First-principles data

| crystal | space group | case | method | remark | result |
|---|---|---|---|---|---|
| CsCl-type IrSc | - | r2SCAN-optimized geometry | LAK + Boltzmann transport with a constant relaxation time | the same calculation in r2SCAN missed its lab check on Hall coefficients for a constant mean free path | initial slope dρ_H/dB of the ordinary Hall resistivity at 295 K (negative if electron-like) 5.94 ×10⁻¹⁰ m³/C |
| 4H-silicon carbide | - | Rhᵢ defect, N↑ − N↓ equivalent to 1 μB at q = 0 and 0 μB at q = -1 | DD-r2SCAN + one-dimensional multiphonon theory with HSE06 coupling | the carrier changes its orbital on the way; from an extrapolated curve; other routes probably dominate; depends on where the coupling is taken; such values missed their lab check badly, and real capture can be far faster | direct non-radiative multiphonon capture cross-section for holes at 300 K, defect initially in charge state -1 2.2e-18 cm² |
| amorphous SiO₂ with 4.1 OH groups per square nanometer | - | reaction OH* + aniline → NHPh* + H2O (surface group's replacement), periodic surface cell, 1.45 nm² | ωB97M-V//r2SCAN+rVV10 | not checked against measurements; a higher saddle may lie on the way; one patch of a glass that a learned potential made | activation barrier from the adsorbed state 1.81 eV; ETS relative to separated reactants 0.64 eV; Eb,rev referenced to the adsorbed products 0.76 eV; overall energy barrier including desorption (largest rise from any state to a later one) 1.81 eV |
| diamond cubic Si | Fd-3m | interstitial Nb, charge +2, spin 3/2, about Td symmetry | PBEsol on HSE06 geometries | sensitive to the k-mesh | integrated spin density summed over all Nb sites 0.54 electrons; integrated spin density summed over all Si sites 2.46 electrons |
| amorphous Ir65B35 | - | melt-quenched | DFT-PBEsol | a learned potential made the glass | minimum B–B nearest-neighbour separation 1.78 Å; shortest B–Ir nearest-neighbor distance 2.01 Å; minimum Ir–Ir nearest-neighbour separation 2.52 Å |
| substrate-free HfO₂ film with a thickness of 8 cation layers, cut parallel to the (110) plane of the polar Pca21 crystal | - | c-axis polarization, 1 HCl added to each side of the slab, in-plane cell area 36 Å² | r2SCAN+rVV10 | not checked against measurements | average bond length of surface Cl bonded to 1 cation 2.41 Å; average Bader charge of surface Cl bonded to 1 cation -0.69 e; avg. bond length of surface O (CN = 3) 2.09 Å; average Bader charge of 3-fold coordinated surface O -1.30 e; average metal–OH bond length of surface μ_2-OH 2.18 Å; mean Bader charge of surface μ_2-OH -0.69 e |
| wurtzite aluminum nitride | - | Al_{N} defect, charge -1, spin 1/2, about Cs symmetry, nucleus: N with 4 Al at 1.86 to 1.91 Å, 3.15 Å from the atom with the most spin, mean of 2 alike | DD-PBE0 on HSE06 geometries | - | isotropic part of the nitrogen-14 hyperfine tensor 21.7 MHz; nitrogen-14 anisotropic hyperfine parameter (A∥ − a)/2 3.46 MHz; Voronoi spin population of the atom 0.072 electrons |
| low-density amorphous InGaZnO₄ (5.24 g/cm³) | - | Ga atom (with a share of the trapped electrons; neighbours O at 1.90, 1.90 and 1.93 Å; nearest metal Ga at 2.44 Å; 1.62 Å from the defect) at an O vacancy (charge 0; the missing O was bonded to 2 Ga and 1 Zn; nearest metals Ga at 1.5 Å, Ga at 1.6 Å, Zn at 1.9 Å, Zn at 3.1 Å and Ga at 3.7 Å) | HSE06 on r2SCAN geometries | such values missed their lab check; a learned potential made the glass; the sign means little, as η is near 1 | ⁷¹Ga quadrupole coupling C_Q (eQV_zz/h) -11.0 MHz; asymmetry parameter of the nuclear quadrupole interaction 0.96 |
| Al(CH₃)₂F(ads) → Al(CH₃)₂(ads) + F(ads) on the Mo(110) surface | - | - | rev-vdW-DF2 | this method missed its lab check; a pose with a barely broken bond is lower | Ea from the adsorbed reactant 0.54 eV |
| CCC(C)O(ads) → CCCC(ads) + O(ads) on the Ru(101̄1) surface | - | - | rev-vdW-DF2 | this method missed its lab check | Ea from the adsorbed reactant 1.21 eV |
| tungsten disilicide | I4/mmm, tetragonal | freestanding 0.59-nm-thick (101)-oriented thin film, slab of 6 atomic layers cleaved to leave Si 0.99 Å above the underlying W plane on each face | DFT (r2SCAN) | not checked against measurements | excess energy with respect to bulk at 0 K 0.662 eV per atom; excess energy per unit nominal surface area at 0 K 2.35 J/m² |
| a-Si₃N₄ with 4.3 NH₂/nm² and 4.3 NH/nm² | - | reaction N-H* + SiH3(nBu) → N-SiH2(nBu)* + H2 (SiH3(nBu) = butylsilane), simulation cell cross-section 1.16 nm² | r2SCAN+rVV10 | this method missed its lab check on barriers; its edge-sharing tetrahedra may be unusually reactive; one patch of a glass that a learned potential made; the slab has a lower form | Ea from the adsorbed state 1.54 eV; ETS relative to the separated reactants 0.88 eV |